[rVV10] trigonal Ge2SbGaTeSe4 (P3m1, no. 156) (remark: doubtful: the cell and its end members may not have kept one structure): mixing energy relative to Ge2SbGaTe5 and Ge2SbGaSe5 in the P3m1 structure = 8.940 meV atom⁻¹